Computed values

formula  symmetry  system  theory  result
CsRe$_3$O$_6$F$_{10}$  No. 2  -  DFT (r2SCAN)  calculated Kane energy at the minimum direct band gap 0.00 eV
Li$_2$Sn$_2$S$_3$ (lithium tin sulfide)  No. 12  -  r²SCAN+rVV10  ¹¹⁹Sn quadrupole splitting 1.17 mm/s
intermetallic Ba$_4$InBi$_4$  No. 137  -  DFT (r2SCAN)  rigidity modulus 12 GPa; Young's modulus 31 GPa
Ge$_3$TeSe$_2$  No. 164  -  r²SCAN+rVV10  formation energy -0.16 eV/atom
Ti$_5$CN$_4$  No. 166  -  r²SCAN+rVV10  net magnetic moment μ 0.00 μ_B/atom
half-Heusler DyNiBi(100) slab  -  spin polarization neglected  DFT (r2SCAN)  surface energy 1.21 J/m²
intermetallic LuPtAl  No. 62  -  the bands' velocities (r²SCAN, with PBEsol's spin-orbit correction)  r²SCAN intraband plasma frequency with spin-orbit coupling correction, if any 3.51 eV
Ba5Bi2O2  P4/mmm  -  HSEsol  calculated energy gap 0.61 eV
TaV2W2Si10  P6222  -  DFT (r2SCAN)  rigidity modulus 163 GPa; Young's modulus 388 GPa
Cu2FeSiSe4  Pmn21  -  DFT (r2SCAN)  bulk modulus B 70 GPa
ordered Mg$_{0.5}$Zn$_{0.5}$GeAs$_2$  No. 82  -  r²SCAN+rVV10  crystal density 4.75 g cm⁻³; formation energy with respect to competing phases 19 meV/atom; atomization energy per atom 3.25 eV/atom
Rb$_2$Sn$_3$O$_7$ (rubidium tin oxide)  No. 62  -  DFT (r2SCAN)  bulk modulus B 94 GPa